a Ge vacancy near the interface of SiO2 on relaxed Si0.25Ge0.75(001), 4.7 Å into the Si0.25Ge0.75 from interface 2, at a site bonded to 3 Ge + 1 Si
functional: HSE06
remark: one site in one model; one charge is only metastable; a nearby site is lower; a lower state of another sort isn't counted; includes a wider rearrangement of the stack; the carrier is trapped on other atoms nearby; this method missed its lab check
E<sub>t</sub> − E<sub>v</sub> (+1/0), Si<sub>0.25</sub>Ge<sub>0.75</sub>: -0.34 eV
trap depth below the Si<sub>0.25</sub>Ge<sub>0.75</sub> conduction band edge, +1/0 transition: 1.17 eV
+1/0 CTL referenced to the VBM of amorphous SiO<sub>2</sub>: 4.03 eV
energy from the +1/0 transition level up to the amorphous SiO<sub>2</sub> CBM: 3.44 eV